Computed values

crystal & space group & case & experimental value & theory & result \\
\hline
Pt$_2$BiSe$_3$ & #166 & Sn$_\text{Bi}$, 1 in every 4 substituted & - & r²SCAN+D3(BJ) & a 7.426 Å; cell parameter along the c axis 17.09 Å; mean distance between the dopant and its 3 nearest neighbours 2.769 Å; volumetric strain based on volume per atom -0.884 % \\
La$_5$Co$_2$Sn & #69 & Fe$_\text{Co}$, 1 in every 8 substituted & - & PBEsol & a 11.04 Å; b-axis lattice constant 11.03 Å; cell parameter along the c axis 13.78 Å; mean distance between the dopant and its 9 nearest neighbours 2.934 Å; volumetric strain based on volume per atom -0.118 % \\
Ba$_2$ZnAl$_7$ & #115 & Y$_\text{Ba}$, 1 in every 8 substituted & - & r2SCAN & a 4.497 Å; cell parameter along the c axis 11.29 Å; mean distance between the dopant and its 16 nearest neighbours 3.471 Å; volumetric strain based on volume per atom -2.323 % \\
B2 CoGa & Pm-3m & - & a = 2.88 Å (CsCl type) & PBEsol & a 2.854 Å \\
Ta$_4$CoP & #124 & Te$_\text{P}$, 1 in every 4 substituted & - & r2SCAN & a 6.166 Å; cell parameter along the c axis 5.033 Å; mean distance between the dopant and its 10 nearest neighbours 2.745 Å; volumetric strain based on volume per atom 3.225 % \\
TaV$_3$Te$_8$ & #166 & - & - & r²SCAN+D3(BJ) & a 7.378 Å; cell parameter along the c axis 20.62 Å; D$_{calc}$ 6.943 g cm⁻³; mean distance to the closest neighbouring atom 2.732 Å; average spacing between neighboring layers 6.873 Å \\
Na$_2$CdSnTe$_4$ & #82 & - & - & r2SCAN & a 7.243 Å; cell parameter along the c axis 11.69 Å \\
CuCNS & #186 & Fe$_\text{Cu}$, 1 in every 8 substituted & - & PBEsol & a 3.759 Å; cell parameter along the c axis 10.85 Å; average distance from the impurity site to its closest neighbour 1.865 Å; volumetric strain based on volume per atom -0.271 % \\
MnZnCr$_4$S$_8$ & #119 & Ti$_\text{Cr}$, 1 in every 8 substituted & - & r2SCAN & a 7.124 Å; cell parameter along the c axis 10.06 Å; mean distance between the dopant and its 6 nearest neighbours 2.470 Å; volumetric strain based on volume per atom 0.770 % \\
Ag$_2$Sn & #12 & - & - & r2SCAN & a 9.770 Å; b-axis lattice constant 4.247 Å; cell parameter along the c axis 6.004 Å \\
Ta$_3$Mo & #51 & - & - & r2SCAN & a 4.626 Å; b-axis lattice constant 3.247 Å; cell parameter along the c axis 9.237 Å; D$_{calc}$ 15.29 g cm⁻³; mean distance to the closest neighbouring atom 2.765 Å; shortest interatomic distance 2.731 Å \\
Ni$_6$HfGe$_4$ & #187 & - & - & r2SCAN & a 6.747 Å; cell parameter along the c axis 3.616 Å \\
La$_2$ScZrAs$_4$ & #10 & - & - & r2SCAN & a 7.100 Å; b-axis lattice constant 4.096 Å; cell parameter along the c axis 7.162 Å \\
Ba3CaAu & R-3m & Na substituting for Ca, 1 in 7 & - & r2SCAN & a 9.123 Å; cell parameter along the c axis 11.23 Å; mean distance between the dopant and its 12 nearest neighbours 4.590 Å; volumetric strain based on volume per atom 0.118 % \\
Al$_5$P$_3$As$_2$ & #8 & Sb$_\text{P}$ (site 2 of 3), 1 in every 15 substituted & - & r2SCAN & a 13.10 Å; b-axis lattice constant 3.948 Å; cell parameter along the c axis 9.671 Å; mean distance between the dopant and its 4 nearest neighbours 2.597 Å; volumetric strain based on volume per atom 1.457 % \\
BeSb$_2$ & #15 & Pb$_\text{Sb}$ (site 4 of 5), doped with 6.25% lead & - & r2SCAN & a 11.88 Å; b-axis lattice constant 11.91 Å; cell parameter along the c axis 9.415 Å; mean distance between the dopant and its 2 nearest neighbours 2.504 Å; volumetric strain based on volume per atom 0.584 % \\